{"compound": "free-standing (101)-cut membrane of rutile-structured SnO₂ (P42/mnm) comprising 10 cationic layers", "system": "zero adsorbate coverage", "method": "r2SCAN+rVV10", "remark": "not checked against measurements", "surface stress fxx (x along the 4.75 Å cell edge, tensile > 0) [N/m]": 2.97, "surface stress component perpendicular to the 4.75 Å axis (positive in tension) [N/m]": 3.27, "magnitude of the surface shear stress along the 4.75 Å cell edge [N/m]": 0.00}
{"compound": "calcium-doped Hf₀.₅Zr₀.₅O₂ in the polar Pca2_1 phase, Ca on 6.25% of cation sites with compensating V_O on 3.12% of O sites", "system": "cell and ions relaxed to zero stress, single Hf₁₅Zr₁₅Ca₂O₆₂ SQS cell", "method": "hybrid DFT (HSE06)", "remark": "not checked against measurements", "polycrystalline bulk modulus in the Hill approximation [GPa]": 203, "isotropic aggregate shear modulus, (GV + GR)/2 [GPa]": 99}
{"compound": "S + Se system (two neutral atoms in free space)", "system": "lowest-lying state found, unrestricted orbitals", "method": "scalar-relativistic r2SCAN", "mean-square total spin ⟨S²⟩ at a distance of 0.5 Å": 6.01, "mean-square total spin ⟨S²⟩ at a distance of 0.6 Å": 2.01, "mean-square total spin ⟨S²⟩ at a distance of 0.7 Å": 2.01, "mean-square total spin ⟨S²⟩ at a distance of 0.8 Å": 2.01, "mean-square total spin ⟨S²⟩ at a distance of 0.9 Å": 2.01, "mean-square total spin ⟨S²⟩ at a distance of 1 Å": 2.01}
{"compound": "reaction Ru(chd)(CO)3* → Ru(cyclo[CH2CHCHCHCHCH])(CO)3* + H* on Ru(0001)", "system": "chd: 1,3-cyclohexadiene", "method": "rev-vdW-DF2", "remark": "this method puts whole depositions too far uphill", "ΔEr (each adsorbed species calculated separately) [eV]": -0.33}